Simulation summary

Calculations on SmScIr₄ (F4̄3m) with revPBE yield a net magnetic moment of 0.9 μB per atom. Calculations on a (001)-oriented Fe₄Co surface (I4/mmm) (t_film = 21.4 Å) with r2SCAN+rVV10 yield a net magnetic moment of 2.6 μB per atom. With optB86b-vdW, we obtain for PtNi₃ (Cmmm) (remark: doubtful) a net magnetic moment of 0.6 μB per atom. In the lab, Ni0.75Pt0.25 (alloy) shows a saturation moment per atom of 0.44 μB. With DFT-PBE, we obtain for a (101)-oriented LaMn₂Si₂ surface (I4/mmm) (t_film = 7.5 Å) a net magnetic moment of 0.9 μB per atom. Calculations on CoPdNi (P3m1) with DFT-PBEsol yield a net magnetic moment of 0.9 μB per atom. Calculations on a (101)-oriented L10 NiFe surface (t_film = 12.1 Å) with DFT-PBE yield a net magnetic moment of 1.6 μB per atom. With WC, we obtain for a free-standing 2D crystal of vanadium(III) chloride (VCl₃) a net magnetic moment of 0.5 μB per atom. With DFT-PBE, we obtain for the (001) surface of bcc Fe (Im-3m) (14.2 Å film) a net magnetic moment of 2.4 μB per atom. With revPBE, we obtain for a (110)-oriented FeCoO₂ surface (P4/mmm) (t_film = 8.5 Å) (remark: not the ground state) a net magnetic moment of 1.7 μB per atom. With DFT-PBEsol, we obtain for MnCoNi₆ (P4/mmm) a net magnetic moment of 1.1 μB per atom. Calculations on a (110)-oriented Fe₂CoAu surface (Pmmm) (t_film = 8.7 Å) with DFT-PBE yield a net magnetic moment of 1.8 μB per atom. With DFT-PBE, we obtain for a (001)-oriented orthorhombic cobalt ditelluride surface (t_film = 9.8 Å) a net magnetic moment of 0.0 μB per atom. With DFT-PBEsol, we obtain for a (100)-oriented CaMn₂Ge₂ surface (I4/mmm) (t_film = 5.9 Å) a net magnetic moment of 1.0 μB per atom. With DFT-PBE, we obtain for nickel (Ni) a net magnetic moment of 0.7 μB per atom. Measurements on it find a saturation moment per atom of 0.604 μB (fcc). Calculations on Ti3Co3SiGe2 (P-6) with DFT-PBE yield a net magnetic moment of 0.1 μB per atom. Calculations on the (101̄0) surface plane of diiron silicide (Fe₂Si) (P3̄m1) (t_film = 13.5 Å) with DFT-PBEsol yield a net magnetic moment of 0.9 μB per atom. With WC, we obtain for triiron aluminide (Fe₃Al) (Fm3̄m) a net magnetic moment of 1.5 μB per atom. When it is measured, the saturation moment per atom is 1.3 μB. With DFT-PBEsol, we obtain for a (101̄0)-oriented kagome iron germanide surface (t_film = 11.3 Å) (remark: doubtful) a net magnetic moment of 0.7 μB per atom. With optB88-vdW, we obtain for VPtSe₂Te₂ (Cm) a net magnetic moment of 0.2 μB per atom. With DFT-HSE06, we obtain for a (001)-oriented HfVO₄ surface (P2₁) (t_film = 14.9 Å) a net magnetic moment of 0.2 μB per atom. With PW91, we obtain for the (10-11) surface of CoAl4 (R-3m) (9.8 Å film) a net magnetic moment of 0.1 μB per atom. With DFT-PBEsol, we obtain for the (001) surface plane of chromium monoboride (CrB) (Cmcm) (t_film = 11.6 Å) a net magnetic moment of 0.2 μB per atom. Calculations on a (110)-oriented Mn₂GaAl surface (Pmmm) (t_film = 8.7 Å) with PW91 yield a net magnetic moment of 1.4 μB per atom. With DFT-PBEsol, we obtain for TiOF (R-3m) a net magnetic moment of 0.3 μB per atom.